Calculated properties

r2SCAN-D4//ωB97X-D3(BJ) gives the gas-phase dissociation WF5(NiPr2) → WF4(NiPr2) + F (remark: not checked against measurements) a D_0 of 4.79 eV.
CCSD(T)//ωB97X-D3(BJ) gives cleavage of the MoF₅–SH bond in gas-phase MoF₅(SH) (remark: not checked against measurements; some of this molecule's thresholds have a large triples correction) a D_0 of 1.32 eV.
r2SCAN-D4//ωB97X-D3(BJ) predicts that the gas-phase dissociation Hf(SiH3)(NMe2)3 → Hf(SiH3)(NMe2)2 + NMe2 (remark: not checked against measurements) has a D_0 of 4.14 eV.
r2SCAN-D4//ωB97X-D3(BJ) gives the gas-phase dissociation CrO2(OH)(OiPr) → CrO2(OiPr) + OH (remark: not checked against measurements; the double hybrid and the other functionals disagree) a D_0 of 3.81 eV.
CCSD(T)//ωB97X-D3(BJ) predicts that the gas-phase dissociation GaMe2(SiMe3) → GaMe(SiMe3) + CH3 (remark: not checked against measurements) has a D_0 of 3.14 eV.
PBE0-D3(BJ)//ωB97X-D3(BJ) predicts that the gas-phase dissociation BCl2(iPr-amd) → BCl2 + iPr-amd (iPr-amd: N,N'-diisopropylacetamidinato) (remark: not checked against measurements) has a D_0 of 5.32 eV.
ωB97M-V//ωB97X-D3(BJ) predicts that the gas-phase dissociation SeMe(OtBu) → Se(OtBu) + CH3 (remark: not checked against measurements) has a D_0 of 2.50 eV.
PBE0-D3(BJ)//ωB97X-D3(BJ) predicts that the gas-phase dissociation V(NtBu)H3 → VH3 + NtBu (remark: not checked against measurements; the double hybrid and the other functionals disagree) has a D_0 of 3.95 eV.
PBE0-D3(BJ)//ωB97X-D3(BJ) predicts that the gas-phase dissociation Co(vtms)(CO)(NO) → Co(vtms)(CO) + NO (vtms: vinyltrimethylsilane) (remark: not checked against measurements) has a D_0 of 1.96 eV.
B2GP-PLYP-D3(BJ)//ωB97X-D3(BJ) predicts that gas-phase Pd(NH₂)(hfac) → Pd(NH₂) + hfac (hfac: hexafluoroacetylacetonato) (remark: not checked against measurements) has a D_0 of 3.45 eV.
CCSD(T)//ωB97X-D3(BJ) predicts that the gas-phase dissociation InCl3(NCMe) → InCl2(NCMe) + Cl (NCMe: acetonitrile) (remark: not checked against measurements) has a D_0 of 4.00 eV.
B2GP-PLYP-D3(BJ)//ωB97X-D3(BJ) gives cleavage of the TeCl–NiPr₂ bond in gas-phase TeCl(NiPr₂) (remark: not checked against measurements) a D_0 of 2.06 eV.
CCSD(T)//ωB97X-D3(BJ) gives the gas-phase dissociation SiBr(OMe)3 → Si(OMe)3 + Br (remark: not checked against measurements) a D_0 of 4.42 eV.
B2GP-PLYP-D3(BJ)//ωB97X-D3(BJ) gives the gas-phase dissociation PdCpH → PdCp + H (remark: not checked against measurements; a structure keeps a stray imaginary mode) a D_0 of 2.55 eV.
PBE0-D3(BJ)//ωB97X-D3(BJ) predicts that the gas-phase dissociation TiCl3(hmds) → TiCl3 + hmds (hmds: bis(trimethylsilyl)amido) (remark: not checked against measurements) has a D_0 of 3.68 eV.
B2GP-PLYP-D3(BJ)//ωB97X-D3(BJ) gives the gas-phase dissociation InCl2(iPr-amd) → InCl(iPr-amd) + Cl (iPr-amd: N,N'-diisopropylacetamidinato) (remark: not checked against measurements) a D_0 of 4.06 eV.